Computed values

clean m-HfO2(001), surface Hf atom (bonded to 5 O, and to N of the adsorbate; 0.6 Å below the adsorbate-free surface's top heavy atom; one of 2 alike) beside intact adsorbed Hf(NMe2)4, surface coverage 0.95 nm⁻² by r2SCAN ΔSCF on r2SCAN+rVV10 geometries (remark: its lab check passed, but had no case like this; the surface is metastable, as it has a lower form; partly dissociated, with a bond stretched by over 18%; includes a rearrangement of the slab; less sure for a transition metal in a compound) -> Hf 4f7/2 core-level shift with respect to the substrate line -0.35 eV, Hf 4f7/2 initial-state shift vs. the substrate line -0.43 eV, final-state contribution to the Hf 4f7/2 core-level shift relative to the substrate peak 0.08 eV